Computed values

clean Cu(110) compared with amorphous SiO2 with an OH density of 4.1 nm⁻², initial uptake of HfCl4 with no inhibitor, precursor partial pressure 10 Pa by transition-state theory on optB88-vdW//r2SCAN+rVV10 (no better than guessing on published processes) (remark: r2SCAN+rVV10 missed its lab check on sticking probabilities; first steps on ideal surfaces, not a film's selectivity; one patch of a glass that a learned potential made; the limits are for a further step that takes 1 s or no time; the slab has a lower form; this approach missed its lab check on selectivity; uptake on Cu(110) may be too high) → lower limit of the common logarithm of the Cu(110)-to-SiO2 uptake-rate ratio at 250 °C -4.2, lower limit of the common logarithm of the Cu(110)-to-SiO2 uptake-rate ratio at 350 °C -6.0, upper bound of log_10(r_Cu(110)/r_SiO2), r = uptake rate, at 250 °C 0.0, upper bound of log_10(r_Cu(110)/r_SiO2), r = uptake rate, at 350 °C 0.1